DFT results

- NiPd3Ga4 [R3]: r2SCAN Ni 3d PDOS per atom integrated over occupied states 8.9, DOS-weighted average of E − EF over occupied Ni 3d states -1.67 eV, Pd 4d PDOS per atom integrated over occupied states 9.3, DOS-weighted average of E − EF over occupied Pd 4d states -3.61 eV, Ga 4s PDOS per atom integrated over occupied states 1.1, DOS-weighted average of E − EF over occupied Ga 4s states -6.84 eV
- Sn4AsTe3 [P4/mmm]: r2SCAN+rVV10 (remark: metallic, and in good metals electrons carry most of the heat) ratio of bulk to shear moduli (K/G) 2.23, longitudinal wave speed cL 3.51 km s⁻¹, transverse speed of sound 1.86 km s⁻¹, vm 2.08 km s⁻¹, ΘD 200 K, κph,min 0.42 W m⁻¹ K⁻¹
- Y4(Te4O10)(SO4)4 [P-1]: r2SCAN elastic shear modulus 22.0 GPa, E-modulus 50.9 GPa, transverse contraction ratio 0.16, calculated density 4.07 g/cc, bulk modulus B 21.1 GPa, universal anisotropy factor AU 1.9
- Ba2InZrS5 [Cmc2_1]: r2SCAN+rVV10 stiffness coefficient c11 85.4 GPa, stiffness coefficient c12 26.9 GPa, stiffness coefficient c13 41.8 GPa, stiffness coefficient c22 61.6 GPa, stiffness coefficient c23 32.3 GPa, stiffness coefficient c33 78.4 GPa
- MnTiGeO6 [P4_2nm]: r2SCAN+U Ge 4p PDOS per atom integrated over occupied states 0.9, normalized first moment of the occupied Ge 4p projected density of states about the VBM -5.33 eV, O 2p PDOS per atom integrated over occupied states 4.9, normalized first moment of the occupied O 2p projected density of states about the VBM -3.21 eV
- La2Pt2Ga [Cmmm]: r2SCAN density of electronic states at εF 0.62 per eV per atom
- MgSiO3 [Pbca]: r2SCAN mean atoms-in-molecules (AIM) charge on Mg 1.77 e, mean atoms-in-molecules (AIM) charge on Si 3.32 e, mean atoms-in-molecules (AIM) charge on O -1.70 e
- KTlPtF6 [P-31c]: r2SCAN ΔE(VB1–VB2) 0.25 eV